First-principles data

We ran r²SCAN ΔSCF on r²SCAN+rVV10 geometries on a Mo atom (in Cl2MoO2; bonded to 2 O and 2 Cl, and to 2 F of the surface) of reacted MoO2Cl2 (turned into Cl2FMoO2 (with F from the slab, on F and Ti)) on fluorinated anatase TiO2(101), with 5.2 terminal F and 5.2 bridging F per nm² (coverage 0.86 × 10¹⁴ cm⁻²) (remark: its lab check passed, but had no case like this; its calibration, in a metal, may not carry over; other products may be lower; less sure, as electrons probably drifted into a level that the hole pulls down; functionals disagree widely; less sure for a transition metal in a compound) and found that its core-level Mo 3d5/2 binding energy (from the vacuum level of the adsorbate-free surface, calibrated to one measured line) is 239.94 eV.
We ran r²SCAN ΔSCF on r²SCAN+rVV10 geometries on a surface Mo atom (bonded to O and 10 Mo, and to C and O of the adsorbate; 1.1 Å below the adsorbate-free surface's top heavy atom; one of 3 alike) beside intact adsorbed tricarbonyl(1,3-cyclohexadiene)ruthenium on Mo(110), with half a layer of O in threefold hollows (2×1) (coverage 0.89 per nm²) (remark: its lab check passed, but had no case like this; a bond of the surface opens) and found that its core-level Mo 3d5/2 binding energy (from the Fermi level, calibrated to one measured line) is 228.16 eV, its core-level Mo 3d5/2 binding-energy shift (relative to the substrate's own line) is 0.26 eV, its initial-state part of the Mo 3d5/2 shift (relative to the substrate's own line) is 0.35 eV and its final-state (screening) part of the Mo 3d5/2 shift (relative to the substrate's own line) is -0.09 eV.
When a Mo atom (bonded to 2 O and 2 Cl, and to 2 O of the surface) of intact adsorbed MoO2Cl2 on pristine β-Ga2O3(010) (coverage 0.73 × 10¹⁴ cm⁻²) is calculated with PBEsol ΔSCF on r²SCAN+rVV10 geometries (remark: its lab check passed, but had no case like this; the surface is metastable, as it has a lower form; its calibration, in a metal, may not carry over; at best metastable, as a reacted form is lower; less sure, as electrons probably drifted into a level that the hole pulls down; functionals disagree widely; less sure for a transition metal in a compound), the core-level Mo 3d5/2 binding energy (from the vacuum level of the adsorbate-free surface, calibrated to one measured line) is 237.77 eV.